DFT results

Task: estimate the r2SCAN shifted to the HSE06 gap+SOC result for NiFr2Po2 in Immm.
Answer: refractive index along the a axis at 589 nm 4.33, refractive index along the b axis at 589 nm 3.44 and refractive index along the c axis at 589 nm 2.45

Task: estimate the r2SCAN shifted to the HSE06 gap result for AlSr2SbS5 in Cmc21.
Answer: refractive index along the a axis at 589 nm 2.86, refractive index along the b axis at 589 nm 2.60 and refractive index along the c axis at 589 nm 2.75

Q: What does r2SCAN+rVV10 shifted to the HSE06 gap give for Y2Tl3SbS6 in C2/m?
A: The refractive index at 589 nm at 32° to the c axis is 3.51, the refractive index along the b axis at 589 nm is 3.61 and the n(589 nm) at 14° from the a axis is 3.66.

Q: What does r2SCAN+rVV10 shifted to the HSE06 gap give for francium manganese hydride (Fr3MnH5) in I4/mcm?
A: The index of refraction at 589 nm for light polarized perpendicular to the c-axis is 1.90 and the refractive index along the c axis at 589 nm is 1.92.